{"formula": "tetragonal Mn₃Rb₄Cl₁₀", "sg": "#139", "xc": "r²SCAN+U+rVV10", "distance to the next valence band of its spin [eV]": 0.00}
{"formula": "orthorhombic Al₃Zn₄Y₂", "sg": "#64", "xc": "DFT-r2SCAN", "permittivity at 633 nm (ε1)": -7.1, "permittivity at 633 nm (ε2)": 23}
{"formula": "monoclinic MgPbI₄", "sg": "#12", "xc": "r²SCAN+rVV10", "hole mass (at 9° from c) [m_e]": 0.45, "hole mass (along b) [m_e]": 1.2, "hole mass (at 9° from the normal to the bc plane) [m_e]": 1.4}
{"formula": "monoclinic Cr₃LiO₈", "sg": "#12", "xc": "r²SCAN+U", "mean electron mass [electron masses]": 4.50}
{"formula": "tetragonal CuTaSi₂", "sg": "#129", "xc": "DFT-r2SCAN", "nearest neighbours (Cu–Si) [Å]": 2.40, "nearest neighbours (Si–Si) [Å]": 2.52, "nearest neighbours (Ta–Si) [Å]": 2.64}
{"formula": "triclinic GaLu₅S₉", "sg": "#2", "xc": "DFT-r2SCAN", "elastic constant (C11) [GPa]": 99.6, "elastic constant (C12) [GPa]": 39.2, "elastic constant (C13) [GPa]": 27.6, "elastic constant (C22) [GPa]": 97.3, "elastic constant (C23) [GPa]": 31.4, "elastic constant (C33) [GPa]": 96.8}
{"formula": "monoclinic Cs₃PO₃S", "sg": "#11", "xc": "DFT-r2SCAN", "mean Bader charge (Cs) [e]": 0.85, "mean Bader charge (P) [e]": 3.38, "mean Bader charge (O) [e]": -1.59, "mean Bader charge (S) [e]": -1.18}
{"formula": "NbS2Br2", "sg": "C2/m", "xc": "DFT-r2SCAN", "r2SCAN gap without the coupling [eV]": 1.62}